DFT results

formula; system; theory; remark; result
amorphous indium zinc oxide with an atomic In:Zn ratio of 1:3; "Zn atom (bonded to 4 O; 3.88 Å from the defect) at an O vacancy holding one H (charge +1; as H on metal; the missing O was bonded to 3 In and 1 Zn; nearest metals In at 2.0 Å, In at 2.3 Å, Zn at 2.6 Å, In at 2.7 Å and In at 3.6 Å)"; HSE06 on r²SCAN geometries; "such values missed their lab check; a learned potential made the glass; the sign means little, as η is near 1"; zinc-67 quadrupolar coupling C_Q 23.3 MHz
amorphous In-Ga-Zn-O (In:Ga:Zn = 5:1:6); "Zn atom (bonded to 4 O; 3.50 Å from the defect) at an O vacancy (charge 0; the missing O was bonded to 3 In; nearest metals In at 1.5 Å, In at 2.2 Å, In at 2.6 Å, In at 3.5 Å and Zn at 3.5 Å)"; LAK on r²SCAN geometries; "such values missed their lab check; a learned potential made the glass; includes a lasting rearrangement of the glass"; zinc-67 quadrupolar coupling C_Q 16.2 MHz
amorphous Ga-Zn oxide (Ga:Zn = 1:2); "Zn atom (bonded to 3 O; to 4 O without the defect; 1.96 Å from the defect) at an O vacancy with one H 2.4 Å away (charge -1; as H on metal; the missing O was bonded to 1 Ga and 3 Zn; the metals nearest to the vacant site are Zn at 1.6 Å, Ga at 1.8 Å, Zn at 2.0 Å, Zn at 2.5 Å and Zn at 3.5 Å)"; HSE06 on r²SCAN geometries; "such values missed their lab check; a learned potential made the glass; metals trap two of the electrons, and in HSE06 such forms are almost never as stable as charge +1"; zinc-67 quadrupolar coupling C_Q 17.7 MHz
amorphous In-Ga-Zn-O (In:Ga:Zn = 2:1:3); "Zn atom (bonded to 5 O; 3.39 Å from the defect) at an O vacancy holding one H (charge +1; as H on metal; the missing O was bonded to 1 In and 2 Zn; nearest metals Zn at 1.8 Å, In at 2.0 Å, Zn at 2.6 Å, Zn at 3.4 Å and Zn at 3.4 Å)"; r2SCAN; "such values missed their lab check; a learned potential made the glass"; "zinc-67 quadrupolar coupling C_Q 11.1 MHz; electric field gradient asymmetry parameter 0.88"
amorphous In-Zn oxide (In:Zn = 1:2); "Zn atom (bonded to 4 O; 3.31 Å from the defect) at an O vacancy holding one H (charge +1; as H on metal; the missing O was bonded to 1 In and 3 Zn; nearest metals Zn at 1.9 Å, Zn at 1.9 Å, In at 2.4 Å, Zn at 2.8 Å and In at 3.0 Å)"; HSE06 on r²SCAN geometries; "such values missed their lab check; a learned potential made the glass; includes a lasting rearrangement of the glass"; zinc-67 quadrupolar coupling C_Q 23.8 MHz
amorphous In-Ga-Zn oxide (In:Ga:Zn = 1:3:6); "Zn atom (bonded to 4 O; 3.52 Å from the defect) at an O vacancy (charge +2; the missing O was bonded to 1 Ga and 3 Zn; nearest metals Zn at 2.0 Å, Zn at 2.1 Å, Zn at 2.1 Å, Ga at 2.5 Å and Zn at 3.2 Å)"; HSE06 on r²SCAN geometries; "such values missed their lab check; a learned potential made the glass"; zinc-67 quadrupolar coupling C_Q 17.9 MHz
amorphous gallium zinc oxide with an atomic Ga:Zn ratio of 1:1; Zn atom (bonded to 5 O at 1.97 to 2.22 Å), defect-free, quenched sample 4; HSE06 on r²SCAN geometries; "such values missed their lab check; a learned potential made the glass"; zinc-67 quadrupolar coupling C_Q -14.3 MHz
amorphous indium zinc oxide with an atomic In:Zn ratio of 1:5; "Zn atom (neighbours O at 1.86, 1.87 and 1.92 Å; nearest metal Zn at 2.75 Å; 2.21 Å from the defect) at an O vacancy (charge +2; the missing O was bonded to 4 Zn; nearest metals Zn at 2.2 Å, Zn at 2.2 Å, Zn at 2.3 Å, Zn at 2.6 Å and In at 2.9 Å)"; r2SCAN; "such values missed their lab check; a learned potential made the glass"; "zinc-67 quadrupolar coupling C_Q 52.5 MHz; electric field gradient asymmetry parameter 0.38"
amorphous InGaZnO4 (cooled at 3 K/ps); "Zn atom (bonded to 4 O; 3.36 Å from the defect) at interstitial H (charge +1; as a hydroxyl; nearest metals Ga at 2.3 Å, Ga at 2.6 Å, In at 2.8 Å, Zn at 2.9 Å and In at 3.0 Å)"; r2SCAN; "such values missed their lab check; a learned potential made the glass; includes a lasting rearrangement of the glass"; "zinc-67 quadrupolar coupling C_Q 35.5 MHz; electric field gradient asymmetry parameter 0.40"
amorphous gallium zinc oxide with an atomic Ga:Zn ratio of 1:5; "Zn atom (bonded to 4 O; 3.47 Å from the defect) at interstitial H (charge +1; as a hydroxyl; nearest metals Ga at 2.5 Å, Zn at 2.6 Å, Zn at 2.9 Å, Zn at 2.9 Å and Zn at 3.0 Å)"; LAK on r²SCAN geometries; "such values missed their lab check; a learned potential made the glass"; zinc-67 quadrupolar coupling C_Q 22.3 MHz
amorphous In-Ga-Zn-O (In:Ga:Zn = 2:1:2); Zn atom (bonded to 4 O at 1.90 to 2.04 Å), defect-free, quenched sample 5; HSE06 on r²SCAN geometries; "such values missed their lab check; a learned potential made the glass"; zinc-67 quadrupolar coupling C_Q 30.4 MHz
amorphous gallium zinc oxide with an atomic Ga:Zn ratio of 2:1; "Zn atom (bonded to 3 O; to 4 O without the defect; 2.36 Å from the defect) at interstitial H (charge -1; as H on metal; nearest metals Ga at 1.5 Å, Zn at 2.4 Å, Ga at 2.5 Å, Ga at 2.9 Å and Ga at 3.3 Å)"; LAK on r²SCAN geometries; "such values missed their lab check; a learned potential made the glass; usually not the lowest form at this charge"; zinc-67 quadrupolar coupling C_Q 56.6 MHz